Crystal  Symmetry  expt.  Functional  Remark  Result
KNbMoO6  #143  -  HSE06  -  theoretical minimum direct band gap 4.75 eV; theoretical fundamental gap including spin–orbit effects 4.70 eV
C24H40O2  P-1  -  HSE06  -  theoretical minimum direct band gap 5.42 eV; theoretical fundamental gap including spin–orbit effects 5.42 eV
scandium metaphosphate  #9  -  HSE06  -  theoretical minimum direct band gap 7.41 eV; theoretical fundamental gap including spin–orbit effects 7.33 eV
orthoferrite YbFO  -  optical gap = 2.1 eV (orthorhombic)  HSE06  -  theoretical minimum direct band gap 3.66 eV
NiAlF5  Immm  -  HSE06  -  theoretical minimum direct band gap 5.95 eV
MgNiNpO6  #15  -  r²SCAN+U  -  theoretical minimum direct band gap 1.03 eV; theoretical fundamental gap including spin–orbit effects 0.88 eV
Li4O(CO3)  #8  -  HSE06  -  theoretical minimum direct band gap 6.19 eV; theoretical fundamental gap including spin–orbit effects 6.19 eV
phosphorus(V) sulfide  #2  -  HSE06  -  theoretical minimum direct band gap 3.38 eV; theoretical fundamental gap including spin–orbit effects 3.35 eV
SrHfGe2O7  C2  -  HSE06  -  theoretical minimum direct band gap 5.69 eV; theoretical fundamental gap including spin–orbit effects 5.69 eV; theoretical direct band gap with SOC 5.69 eV
Tl2SnF4  #11  -  r2SCAN  -  theoretical minimum direct band gap 2.84 eV; theoretical fundamental gap including spin–orbit effects 2.58 eV
RbBiZnF6  #163  -  HSE06  -  theoretical minimum direct band gap 6.20 eV; theoretical fundamental gap including spin–orbit effects 5.32 eV; theoretical direct band gap with SOC 5.49 eV
NaLiBeF4  #62  -  HSE06  -  theoretical minimum direct band gap 9.97 eV; theoretical fundamental gap including spin–orbit effects 9.97 eV
K2CoCl4F2  #12  -  HSE06  -  theoretical minimum direct band gap 1.78 eV
Na2LaHoTe4  P2/m  -  HSE06  4f levels left out  theoretical minimum direct band gap 1.89 eV; theoretical fundamental gap including spin–orbit effects 1.62 eV; theoretical direct band gap with SOC 1.62 eV
SnS2  Ibam  SnS2 (CdI2 type (C6), P-3m1): smallest direct gap = 2.88 eV (direct transition, optical absorption); SnS2 (hexagonal, P-3m1): band gap = 2.3 eV  HSE06  -  theoretical minimum direct band gap 3.03 eV; theoretical fundamental gap including spin–orbit effects 3.02 eV; theoretical direct band gap with SOC 3.02 eV
CuAsBrCl6  #1  -  r²SCAN+rVV10  -  theoretical minimum direct band gap 0.95 eV
Tl2W3MoO12  C2/m  -  HSE06  -  theoretical minimum direct band gap 1.31 eV
Ra2SbI  #166  -  r²SCAN+rVV10  -  theoretical minimum direct band gap 1.31 eV; theoretical fundamental gap including spin–orbit effects 1.17 eV
BaPaMoO6  P-31c  -  HSE06  -  theoretical minimum direct band gap 1.63 eV
SrAl2Ge2O8  #15  -  HSE06  -  theoretical minimum direct band gap 5.78 eV; theoretical fundamental gap including spin–orbit effects 5.77 eV
Mn2Cr3O12  #14  -  HSE06  -  theoretical minimum direct band gap 2.38 eV
SrCuPaS4  #11  -  HSE06  -  theoretical minimum direct band gap 1.37 eV; theoretical fundamental gap including spin–orbit effects 1.23 eV; theoretical direct band gap with SOC 1.28 eV
SrPt3O6  #65  -  HSE06  -  theoretical minimum direct band gap 0.95 eV; theoretical fundamental gap including spin–orbit effects 0.88 eV; theoretical direct band gap with SOC 0.91 eV
Ca2MgBi2  #36  -  HSE06  -  theoretical minimum direct band gap 1.02 eV; theoretical fundamental gap including spin–orbit effects 0.20 eV; theoretical direct band gap with SOC 0.51 eV